Calculated properties

NH₂/NH-terminated β-Si₃N₄(0001) (6.0 NH₂ nm⁻², 6.0 NH nm⁻²), reaction N-SiCl3* + N2H4 → N-SiCl2(NHNH2)* + HCl (co-reactant's ligand exchange; following N-H* + SiCl4 → N-SiCl3* + HCl; the grafted Si is bonded to one NH of the surface), periodic surface cell, 1.50 nm²
functional: transition-state theory on ωB97M-V//r2SCAN+rVV10
remark: r2SCAN+rVV10 missed its lab check on barriers; the products lie above the transition state
base-10 logarithm of the per-site rate (s⁻¹, per free site) of barrier crossing from the gas at 1 Torr and 100 °C: -1.8
base-10 logarithm of the per-site rate (s⁻¹, per free site) of barrier crossing from the gas at 1 Torr and 200 °C: -1.2
base-10 logarithm of the per-site rate (s⁻¹, per free site) of barrier crossing from the gas at 1 Torr and 300 °C: -0.9
base-10 logarithm of the per-site rate (s⁻¹, per free site) of barrier crossing from the gas at 1 Torr and 400 °C: -0.6
log10 of the surface reaction rate constant in s⁻¹, starting from the adsorbed state, at 100 °C: 4.3
log10 of the surface reaction rate constant in s⁻¹, starting from the adsorbed state, at 200 °C: 6.2